Calculated properties

r2SCAN+rVV10 gives the reaction Mo(NtBu)2(NMe2)2 → C12H29MoN4* + H* (by C-H scission; Mo(NtBu)2(NMe2)2 = bis(tert-butylimido)bis(dimethylamido)molybdenum) on bare Ru(0001) slab (simulation cell cross-section 1.57 nm²) a net Bader charge of the reacting C atom at the TS of -0.17 e and a net Bader charge of the reacting H atom at the TS of -0.04 e.
r2SCAN+rVV10 predicts that the reaction MoCp2H2 → C10H11Mo* + H* (by C-H scission; MoCp2H2 = bis(cyclopentadienyl)dihydridomolybdenum) at a full inhibitor layer of (dimethylamino)trimethylsilane (bound by SiMe3(NMe2) → SiC5H14N* + ½ H2; 2.0 per nm²) on bare W(110) (1.48 nm² cell) (remark: other bonds change too; the inhibitors move aside, over an unknown barrier) has a net Bader charge of the reacting C atom at the TS of -0.45 e and a net Bader charge of the reacting H atom at the TS of -0.08 e.